DFT results

## ordered GaP<sub>0.2</sub>As<sub>0.6</sub>Sb<sub>0.2</sub> (Cm)
PBEsol results
E<sub>f</sub>: -0.3 eV atom⁻¹

## Pb<sub>2</sub>TiNbO<sub>6</sub> (P4/mmm)
PBEsol results
remark: doubtful
magnetic moment: 0.0 μB/atom

## ordered VS<sub>1.5</sub>Se<sub>0.5</sub> (P-3m1)
PBE+D3(BJ) results
magnetic moment: 0.3 μB/atom

## InCl (Cmcm)
PBEsol results
a-axis length: 4.245 Å
b: 11.89 Å
unit cell dimension c: 4.366 Å
ρ: 4.529 g/cm^3
average nearest-neighbour interatomic distance: 2.828 Å
shortest bond length from In to its first coordination sphere: 2.828 Å
expt.: density 4.18 g/cm³ (red, 298 K)